Within r²SCAN+U+rVV10, MnBr2·2H2O (C2/m) is found to have a density of 3.22 g/cm³. In experiments on it, the density is 3.102 g/cm³ (single crystal, 298 K, X-ray density, X-ray Weissenberg).

AgCuS (P4/nmm) was studied in r2SCAN, where its density equals 7.07 g/cm³, its energy above competing phases equals 77 meV/atom, its cohesive energy equals 3.35 eV/atom and its states at Fermi level equals 0.05 per eV per atom. In experiments on AgCuS (stromeyerite, Cmcm), the density is 6.26 g/cm³ (from X-ray cell).

Within PBE, ZnTe (P63/mmc) is found to have a density of 6.62 g/cm³, an energy above competing phases of 315 meV/atom, a cohesive energy of 1.92 eV/atom and a states at Fermi level of 0.32 per eV per atom. In the lab, ZnTe (F-43m) shows a density of 5.636 g/cm³ (300 K) and a cohesive energy of 2.28 eV per atom (printed per chemical bond, four bonds per atom pair).

thallium tetrathiophosphate (I-43m) was studied in r²SCAN+rVV10, where its density equals 5.98 g/cm³, its energy above competing phases equals 54 meV/atom and its cohesive energy equals 3.32 eV/atom. Experimentally, Tl3PS4 (K3PS4 type, Pnma) has a density of 6.04 g/cm³ (X-ray density, X-ray diffraction).

CsAuO (Cmcm) was studied in r2SCAN, where its density equals 6.23 g/cm³ and its cohesive energy equals 3.23 eV/atom. As measured, CsAuO (tetragonal, KAgO type, I-4) has a density of 7.26 g/cm³ (directly measured density).

Within r2SCAN, L12 NiPt3 (Pm-3m) is found to have a density of 18.73 g/cm³, an energy above competing phases of 14 meV/atom, a cohesive energy of 5.51 eV/atom and a states at Fermi level of 1.30 per eV per atom.

Cu5Y4Ge3 (P-6m2) was studied in r2SCAN, where its density equals 6.51 g/cm³, its energy above competing phases equals 20 meV/atom, its cohesive energy equals 4.59 eV/atom and its states at Fermi level equals 0.55 per eV per atom.

Within r²SCAN+U, MgNiO3 (C2/m) is found to have a density of 4.53 g/cm³ and an energy above competing phases of 152 meV/atom.

Within r2SCAN, CeLaAs (I4/mmm) is found to have a density of 7.21 g/cm³, an energy above competing phases of 25 meV/atom, a cohesive energy of 4.79 eV/atom and a states at Fermi level of 0.94 per eV per atom.

Within r²SCAN+rVV10, PbGe7Te8 (R3m) is found to have a density of 6.35 g/cm³ and a cohesive energy of 3.30 eV/atom.

sodium manganate(VI) (Fd-3m) was studied in r²SCAN+U, where its density equals 3.21 g/cm³, its energy above competing phases equals 92 meV/atom and its states at Fermi level equals 0.20 per eV per atom.

Within r2SCAN, ThCr2Si2-type Ni2KSe2 is found to have a density of 5.18 g/cm³, an energy above competing phases of 39 meV/atom, a cohesive energy of 3.67 eV/atom and a states at Fermi level of 0.55 per eV per atom.